Crystal; Case; Functional; Remark; Soft-mode wavenumber along a [cm⁻¹]; b-axis soft-mode frequency [cm⁻¹]; Soft TO mode frequency for E ∥ c [cm⁻¹]; Fraction of the a-axis ionic permittivity due to the soft mode; Fractional soft-mode contribution to ε_ion along b; Δε_soft/ε_ion along c
rutile-based superlattice of TiO2 and HfO2 layered parallel to the (100) plane; stress-free P2 phase, 1/3 cation-plane repeat, a, b, c directions of ideal rutile; r2SCAN+rVV10; "this method missed its lab check; undoped rutile TiO2 comes out much too soft"; 205; 205; 317; 0.11; 0.54; 0.85
(Sc + Ta)-doped rutile TiO2 (8-f.u. cell, Ti sites substituted with 1 Sc and 1 Ta); space group P1, lowest-energy configuration sampled, fully relaxed at zero pressure, a ≤ b in the parent rutile frame; DFT-PBEsol; "the same calculation in r2SCAN+rVV10 missed its lab check; functionals give different space groups; the cell is polar, so this may be a frozen ferroelectric's response; undoped rutile TiO2 comes out much too soft"; 47; 48; 85; 0.44; 0.23; 0.26
Zr-doped rutile TiO2 (1 Zr replacing Ti in 8 formula units); coherent epitaxial (101) film on IrO2 substrate, space group P-1, parent rutile axes; r2SCAN+rVV10; "this method missed its lab check; for one orientation of the dopants; r2SCAN+rVV10 missed a lab check of how strain shifts anatase's soft mode; undoped rutile TiO2 comes out much too soft"; 50; 50; 50; 0.42; 0.34; 0.22
rutile-structured TiO2 with 2 scandium substituted for titanium and 1 missing oxygen atom per 8 formula units; min-energy config. found, (001) film, -2% biaxial strain, SG Imm2, ideal rutile axes, a ≤ b; r2SCAN+rVV10; "this method missed its lab check; r2SCAN+rVV10 missed a lab check of how strain shifts anatase's soft mode; undoped rutile TiO2 comes out much too soft"; 225; 225; 266; 0.27; 0.27; 0.44
periodic (001) heterostructure of alternating SrTiO3 and CaTiO3 perovskite layers; 1 and 1 cation planes in turn, stress-free, space group Pmc21, pseudocubic axes a ≤ b; DFT-PBEsol; "the same calculation in r2SCAN+rVV10 missed its lab check; the cell is polar, so this may be a frozen ferroelectric's response; omits the quantum motion that keeps real SrTiO3 non-polar"; 100; 100; 66; 0.37; 0.37; 0.93
perovskite SrTiO3 with 1 La and 1 Na both substituting for Sr per 4 formula units; zero-stress geometry in P1, lowest-energy atomic arrangement found, axes chosen so that apc ≤ bpc ≤ cpc; r2SCAN+rVV10; "this method missed its lab check; functionals disagree on how polar it is; the soft mode is very sensitive to the pseudopotentials; the cell is polar, so this may be a frozen ferroelectric's response; its symmetry isn't settled; omits the quantum motion that keeps real SrTiO3 non-polar"; 24; 24; 105; 0.20; 0.91; 0.11
rutile TiO2 with 1 Be for Ti and 2 Sb for Ti in 8 formula units; lowest arrangement found, stress-free, space group P1, the ideal rutile cell's axes a ≤ b; r2SCAN+rVV10; "this method missed its lab check; the rutile cell is partly reconstructed; the cell is polar, so this may be a frozen ferroelectric's response; undoped rutile TiO2 comes out much too soft"; 101; 101; 151; 0.21; 0.10; 0.21
a (100) superlattice of rutile TiO2 and ZrO2; 3 and 1 cation planes in turn, stress-free, space group P2, the ideal rutile cell's axes; DFT (LDA); "the same calculation in r2SCAN+rVV10 missed its lab check; the cell is polar, so this may be a frozen ferroelectric's response; undoped rutile TiO2 comes out much too soft"; 149; 149; 99; 0.26; 0.40; 0.34
rutile-based superlattice of TiO2 and SnO2 layered parallel to the (001) plane; 7 and 1 cation planes in turn, stress-free, space group Pmna, the ideal rutile cell's axes a ≤ b; DFT-PBEsol; "the same calculation in r2SCAN+rVV10 missed its lab check; undoped rutile TiO2 comes out much too soft"; 53; 53; 72; 0.19; 0.19; 0.72
rutile TiO2 with 1 Hf for Ti in 8 formula units; (110) film clamped to the lattice of IrO2, space group Cm, the ideal rutile cell's axes a ≤ b; DFT (LDA); "the same calculation in r2SCAN+rVV10 missed its lab check; functionals give different space groups; for one orientation of the dopants; the cell is polar, so this may be a frozen ferroelectric's response; r2SCAN+rVV10 missed a lab check of how strain shifts anatase's soft mode; undoped rutile TiO2 comes out much too soft"; 25; 25; 25; 0.39; 0.39; 0.17
perovskite KNbO3; (001) film at -1% biaxial strain, space group P4mm, pseudocubic axes a ≤ b; DFT (LDA); "the same calculation in r2SCAN+rVV10 missed its lab check; functionals give different space groups; the cell is polar, so this may be a frozen ferroelectric's response; r2SCAN+rVV10 missed a lab check of how strain shifts anatase's soft mode"; 40; 40; 261; 0.99; 0.99; 0.76
(La, Al) co-substituted perovskite SrTiO3 (2 La on Sr sites and 2 Al on Ti sites per 8 formula units); one quasi-random cell, stress-free, space group Amm2, pseudocubic axes a ≤ b ≤ c; r2SCAN+rVV10; "this method missed its lab check; functionals disagree on whether it's polar; omits the quantum motion that keeps real SrTiO3 non-polar"; 48; 106; 106; 0.92; 0.23; 0.23
NaCl-type MgO; stress-free, space group Fm-3m, pseudocubic axes a ≤ b ≤ c; r2SCAN+rVV10; this method missed its lab check; 412; 412; 412; 1; 1; 1
Pb-substituted anatase TiO2 with 1 Pb on the Ti sublattice and 1 vacancy on the O sublattice per 16 f.u.; zero-stress geometry in Pm, lowest-energy atomic arrangement found, directions of the perfect anatase cell, taking a ≤ b; DFT (LDA); the same calculation in r2SCAN+rVV10 missed its lab check; 257; 44; 312; 0.24; 0.19; 0.11
TiO2 (structure type: anatase); (100) film at -1% biaxial strain, space group Imma, the ideal anatase cell's axes; r2SCAN+rVV10; "this method missed its lab check; r2SCAN+rVV10 missed a lab check of how strain shifts anatase's soft mode"; 219; 262; 351; 0.85; 0.75; 1
anatase TiO2 with 1 Ga for Ti and 1 interstitial Li in 16 formula units; lowest arrangement found, stress-free, space group C2, the ideal anatase cell's axes a ≤ b; DFT (LDA); the same calculation in r2SCAN+rVV10 missed its lab check; 244; 244; 333; 0.28; 0.28; 0.19
(Al + Ta)-doped rutile TiO2 (8-f.u. cell, Ti sites substituted with 1 Al and 1 Ta); epitaxial (001) film at a biaxial strain of 0%, most stable of the arrangements tested, Cm phase, in the ideal rutile frame with a ≤ b; DFT (LDA); "the same calculation in r2SCAN+rVV10 missed its lab check; the cell is polar, so this may be a frozen ferroelectric's response; r2SCAN+rVV10 missed a lab check of how strain shifts anatase's soft mode; undoped rutile TiO2 comes out much too soft"; 115; 115; 115; 0.31; 0.31; 0.10
a (100) superlattice of rutile TiO2 and SnO2; 5 and 1 cation planes in turn, stress-free, space group P2, the ideal rutile cell's axes; DFT-PBEsol; "the same calculation in r2SCAN+rVV10 missed its lab check; the rutile cell can't hold a distortion that may lower it; functionals disagree on whether it's polar; the cell is polar, so this may be a frozen ferroelectric's response; undoped rutile TiO2 comes out much too soft"; 181; 153; 88; 0.20; 0.37; 0.58
(In + P)-doped rutile TiO2 (8-f.u. cell, Ti sites substituted with 1 In and 1 P); most stable configuration found, cell and ions fully relaxed, Cm symmetry, ideal rutile axes (a ≤ b); r2SCAN+rVV10; "this method missed its lab check; the cell is polar, so this may be a frozen ferroelectric's response; undoped rutile TiO2 comes out much too soft"; 64; 64; 136; 0.50; 0.50; 0.43
anatase TiO2 with 2 N for O and 1 O vacancy in 8 formula units; lowest arrangement found, stress-free, space group C2/m, the ideal anatase cell's axes a ≤ b; DFT-PBEsol; the same calculation in r2SCAN+rVV10 missed its lab check; 277; 49; 334; 0.47; 0.28; 0.43
anatase TiO2 with 4 interstitial H and 1 Ti vacancy in 16 formula units; lowest arrangement found, stress-free, space group P-4, the ideal anatase cell's axes a ≤ b; DFT-PBEsol; the same calculation in r2SCAN+rVV10 missed its lab check; 224; 224; 246; 0.22; 0.22; 0.11
anatase TiO2 supercell of 8 formula units with 1 Zn and 1 W substituting for Ti; lowest-energy configuration found, relaxed to zero stress, space group P-42m, parent anatase axes with a ≤ b; r2SCAN+rVV10; this method missed its lab check; 116; 116; 328; 0.11; 0.11; 0.58
rutile TiO2 with 2 Lu for Ti and 1 O vacancy in 12 formula units; lowest arrangement found, stress-free, space group Pm, the ideal rutile cell's axes a ≤ b; DFT-PBEsol; "the same calculation in r2SCAN+rVV10 missed its lab check; the rutile cell can't hold a distortion that may lower it; the cell is polar, so this may be a frozen ferroelectric's response; undoped rutile TiO2 comes out much too soft"; 183; 183; 111; 0.11; 0.11; 0.10
Si-substituted anatase TiO2 (1 Si on Ti sites per 8 formula units); P-42m symmetry, no external stress, undistorted anatase cell axes, a ≤ b; DFT-PBEsol; the same calculation in r2SCAN+rVV10 missed its lab check; 260; 260; 231; 0.29; 0.29; 0.12